Calculated properties

We ran r2SCAN meta-GGA on the (111) surface of Fe3Al (Fm-3m) (ending in half a plane of Fe over Fe and Al) and found that its outward relaxation of surface Fe atoms relative to the slab center is -0.24 angstrom.